Computed values

* As6 Mn11 Pb2 (space group No. 99): r2SCAN volume per atom 18.1 Å³ per atom